Computed values

compound; symmetry; functional; nearest neighbours (C–N) [Å]; nearest neighbours (La–N) [Å]; nearest neighbours (La–Cl) [Å]
orthorhombic La₂(CN₂)NCl; Cmmm, no. 65; DFT-r2SCAN; 1.23; 2.35; 3.22